GGA-PBEsol predicts that Cd4SSe2Te (Pmm2, #25) (at 2 gigapascals) has an average electron effective mass of 0.06 m_e.
rVV10 predicts that SbPbF7 (P-1, #2) has an average electron effective mass of 1.21 m_e.
HSE gives alpha-quartz GeO2 (P3_121, #152) (uniaxially strained by +1.5% along [1-100]) an average electron effective mass of 0.42 m_e.
HSE predicts that SnO (Pca21) has an average electron effective mass of 0.46 m_e.
r²SCAN gives MgCdZn4O6 (Cm, #8) an average electron effective mass of 0.21 m_e.
GGA-PBEsol predicts that Mg2Cd6S5Se3 (P3m1) has an average electron effective mass of 0.12 m_e.
r²SCAN gives RbY2TlSe4 (P-6m2) (+2% biaxial strain in the (11-20) plane) (remark: doubtful) an average electron effective mass of 0.76 m_e.
r²SCAN gives K2TaNbO6 (Imm2, #44) an average electron effective mass of 0.48 m_e.
r²SCAN predicts that alpha-AgGaO2 (under biaxial strain of +2.25% in the (0001) plane) has an average electron effective mass of 0.34 m_e.
GGA-PBEsol predicts that hexagonal La2O3 (P-3m1, #164) (uniaxially strained by -1% along [11-20]) (remark: doubtful) has an average electron effective mass of 1.35 m_e.
LDA gives Cs2Cu2HfSe4 (C222, #21) (remark: doubtful) an average electron effective mass of 0.55 m_e.
As measured, Ar (solid, Fm-3m) has an electron mass of 0.45 m_e (from Wannier series of CH3I impurity, impurity exciton spectra). PBEsol+D3(BJ)-ATM gives bcc Ar an average electron effective mass of 0.60 m_e.
rev-vdW-DF2 gives Hf2Sn3S4Se6 (P3m1) (+0.75% biaxial strain in the (0001) plane) an average electron effective mass of 0.54 m_e.
optPBE-vdW predicts that Rb2MgCl2Br2 (I4/mmm, #139) has an average electron effective mass of 0.38 m_e.
r²SCAN gives K2ZnS2 (Ibam) an average electron effective mass of 0.31 m_e.
rev-vdW-DF2 gives ordered GaTe0.25Se0.75 (Cm, #8) (ε = +2.4% along [010], all other strain components zero) an average electron effective mass of 0.08 m_e.
mBEEF predicts that TlInCl6 (C2, #5) (under biaxial strain of -2.4% in the (001) plane) has an average electron effective mass of 1.11 m_e.
HSE predicts that Ag3AsS4 (Pmn21) (+1% biaxial strain in the (100) plane) has an average electron effective mass of 0.21 m_e.
r2SCAN+D3(BJ)-ATM predicts that C18H16N2O4 (P-1) (remark: doubtful) has an average electron effective mass of 3.08 m_e.
rVV10 predicts that C5H3Cl2HgI2P (C2/c, #15) has an average electron effective mass of 0.98 m_e.
rev-vdW-DF2 predicts that ordered Sn0.625Ge0.375O (P4mm, #99) (+2.4% equibiaxial strain in (001), other strain components zero) has an average electron effective mass of 0.30 m_e.
GGA-PBEsol gives Sc2In2Al3N7 (Cm) (-1.6% uniaxial strain along [010]) an average electron effective mass of 0.86 m_e.
GGA-PBEsol predicts that Mg2ZnBN3 (P6_3/mmc, #194) (under biaxial strain of -0.75% in the (0001) plane) has an average electron effective mass of 0.22 m_e.
OFR2 gives Bi2SnTeSe4 (P1) (remark: doubtful) an average electron effective mass of 0.32 m_e.